Simulation summary

Co₅Ni₂Ge₄ in No. 156 was studied in PBEsol, where its ΔH_f equals -0.21 eV per atom.
PbMg₂Se₃ in No. 11 was studied in r²SCAN (remark: doubtful: it includes the strain energy of another functional's geometry), where its ΔH_f equals -1.14 eV per atom.
Within vdW-DF3-opt1, LaRhAl₄Si₂ in No. 123 is found to have a ΔH_f of -0.65 eV per atom.
Within PET-OMAD-S (machine-learned potential), BaZn2As2 in P-3m1 is found to have a ΔH_f of -0.63 eV per atom.
TiFeAs in No. 189 was studied in WC (remark: doubtful: it includes the strain energy of another functional's geometry), where its ΔH_f equals -0.75 eV per atom.
Within PBEsol, Fe₃PdNi₁₂ in No. 123 is found to have a ΔH_f of -0.05 eV per atom.
BaScLiTe₃ in No. 11 was studied in r²SCAN, where its ΔH_f equals -1.62 eV per atom.
CrAg₃Te₄ in No. 215 was studied in PBEsol, where its ΔH_f equals 0.05 eV per atom.